Within one-shot HSE06 on r2SCAN+rVV10 orbitals and geometries, an isolated slab with 6 metal-atom layers built from bulk P42/nmc ZrO<sub>2</sub> in the (101) orientation (indexed on a 3.6 × 3.6 × 5.2 Å cell, bare, doped with 1 N for O and 1 F for O per 45 Å² cell, dopants in the middle layers) (remark: not checked against measurements) is found to have a solution energy (taking up HF and NH3 and giving off H2O) of 1.768 eV per N. Within r2SCAN+rVV10 on rev-vdW-DF2 geometries, an ordered monolayer of the amine C12H27N (R-NH2 → RNH2*, R = dodecyl) on clean θ-TaN(0001) slab terminated in Ta (grafting density 5.38 molecules/nm², 2 per simulation cell) (remark: this kind of calculation missed its lab check; such changes were mostly too negative) is found to have a change in work function on coating of -3.32 eV.